Ac$_{2}$Hg$_{3}$O$_{6}$ (actinium mercury oxide) (C2/m) / r2SCAN + SOC / valence spin splitting: 0.00 meV / valence spin splitting coefficient α: 0.00 eV Å / conduction spin splitting: 0.00 meV / conduction spin splitting coefficient α: 0.00 eV Å
V-Fe-Rh-Ga compound VFeRhGa (F-43m) / DFT-r2SCAN / largest spin moment within a sphere: 2.33 μB
C$_{11}$H$_{5}$AuCl$_{2}$F$_{5}$N (P-1) / r2SCAN+rVV10 / hole mass (at 5° from a): 2.0 m_e / hole mass (at 5° from the normal to the ac plane): 3.6 m_e
YOs$_{3}$O$_{9}$ (yttrium osmium oxide) (P2$_{1}$/m) / DFT-HSE06 / calculated least direct gap: 1.43 eV
Mg$_{4}$ReN$_{5}$ (magnesium rhenium nitride) (I4) / r2SCAN + SOC / r2SCAN gap with the coupling: 1.48 eV
Ba$_{4}$SnTeBr$_{2}$ (P2/m) / r2SCAN+rVV10 / absorption of a small sphere in water (400 to 700 nm): 13 μm²/μm³ / absorption of a small sphere in water (700 to 1350 nm): 6.6 μm²/μm³
Fe-Cu-Zn compound FeCu$_{6}$Zn$_{12}$ (R-3) / DFT-r2SCAN / volume: 13.2 Å³ per atom
La$_{6}$In$_{5}$Sb (lanthanum indium antimonide) (Immm) / DFT-r2SCAN / nearest neighbours (La–In): 3.33 Å / nearest neighbours (La–Sb): 3.37 Å
TlSc(SO$_{4}$)$_{2}$ (P-3m1) / DFT-r2SCAN / electrons per atom (filled shells, S 3p): 1.2 / band centre from the valence band top (filled shells, S 3p): -6.08 eV / electrons per atom (filled shells, O 2p): 4.9 / band centre from the valence band top (filled shells, O 2p): -2.76 eV
C$_{4}$H$_{11}$NO$_{6}$P$_{2}$ (P-1) / r2SCAN+rVV10 / electrons per atom (filled shells, O 2p): 5.0 / band centre from the valence band top (filled shells, O 2p): -2.84 eV / electrons per atom (filled shells, N 2p): 3.6 / band centre from the valence band top (filled shells, N 2p): -6.34 eV
InTaF$_{6}$ (indium tantalum fluoride) (R-3m) / DFT-r2SCAN / distance to the next valence band: 2.97 eV
C$_{7}$H$_{5}$NO$_{5}$Pb (P2$_{1}$/c) / r2SCAN+rVV10 / electron density of states mass: 4.0 m_e / effective density of conduction states at 300 K: 2e+20 per cm³ / distance to the next conduction band: 0.00 eV / hole mass: 2.7 m_e / hole density of states mass: 2.6 m_e / effective density of valence states at 300 K: 1.1e+20 per cm³
La$_{2}$Pt$_{3}$Al$_{4}$Si$_{2}$ (lanthanum platinum aluminum silicide) (Cmmm) / DFT-r2SCAN / plasma frequency: 4.58 eV / rms Fermi velocity: 6.07 ×10⁵ m/s / resistivity times mean free path: 14.8 ×10⁻¹⁶ Ω m² / lowest plasma frequency: 3.02 eV / highest plasma frequency: 5.33 eV / resistivity times mean free path along best axis: 10.8 ×10⁻¹⁶ Ω m²
Nb-Ir-Pd compound NbIrPd (Cmcm) / DFT-r2SCAN / resistivity times mean free path along worst axis: 38.2 ×10⁻¹⁶ Ω m²
Ti-Co-Rh compound Ti$_{2}$CoRh (Fm-3m) / DFT-r2SCAN / wavelength (dip in reflectance): 730 nm / reflectance (dip in reflectance): 44 %
La-Ni-Pt compound La$_{2}$Ni$_{5}$Pt$_{5}$ (Pmmm) / DFT-r2SCAN / net moment: 0.28 μB per atom
BaCaRu2Ge2 (P4mm) / DFT-r2SCAN / mean Bader basin volume (Ba): 30.9 Å³ / mean Bader basin volume (Ca): 17.0 Å³ / mean Bader basin volume (Ru): 20.1 Å³ / mean Bader basin volume (Ge): 26.8 Å³
Hf$_{2}$Nb$_{3}$Ge$_{4}$ (hafnium niobium germanide) (Pnma) / DFT-r2SCAN / calculated band gap: 0.00 eV
ScNbGe (scandium niobium germanide) (I4/mmm) / DFT-r2SCAN / field gradient Vzz (Sc): -1.89 ×10²¹ V/m² / field gradient's asymmetry (Sc): 0.00 / quadrupole coupling size (Sc): 10.1 MHz / highest NQR line (Sc): 2.16 MHz / field gradient Vzz (Nb): 1.15 ×10²¹ V/m² / field gradient's asymmetry (Nb): 0.20
Pt-Zr-In compound Pt$_{2}$ZrIn (Fm-3m) / DFT-r2SCAN / wavelength (dip in reflectance): 440 nm / reflectance (dip in reflectance): 35 %
V2Se3S (P-6m2) / r2SCAN+rVV10 / electrons per atom (filled shells, V 3d): 3.8 / band centre from the Fermi level (filled shells, V 3d): -2.22 eV / electrons per atom (filled shells, Se 4p): 4.4 / band centre from the Fermi level (filled shells, Se 4p): -2.92 eV / electrons per atom (filled shells, S 3p): 4.4 / band centre from the Fermi level (filled shells, S 3p): -3.33 eV
Sn$_{2}$BiTe (tin bismuth telluride) (I4$_{1}$/amd) / r2SCAN+rVV10 / mean Bader charge (Sn): 0.44 e / mean Bader charge (Bi): -0.25 e / mean Bader charge (Te): -0.62 e
CrSnAsO$_{6}$ (P4$_{2}$nm) / DFT-HSE06 / calculated band gap: 3.59 eV
Ba-Ag-In compound Ba$_{3}$Ag$_{2}$In (Cmmm) / DFT-r2SCAN / electrons per atom (filled shells, In 5p): 3.1 / band centre from the Fermi level (filled shells, In 5p): -0.90 eV